Simulation summary

Crystal; Symmetry; Functional; Remark; net magnetic moment μ [μB per atom]
orthorhombic VCuRb2Se4; #70; r²SCAN+rVV10; -; 0.00
tetragonal Ru4NdCsAs4; #123; PBEsol; 4f moments left out; 0.00
orthorhombic CdNa4S3; #44; r²SCAN; -; 0.00
orthorhombic La2SrON2; #71; HSE06; -; 0.00
AgPO3; I4122; PBE; -; 0.00
orthorhombic TcMnAc2O6; #53; r²SCAN; -; 0.20
Rb2CuAuBr6; I4/mmm; r²SCAN+rVV10; -; 0.00
tetragonal PdMgTl2F6; #139; r²SCAN; -; 0.00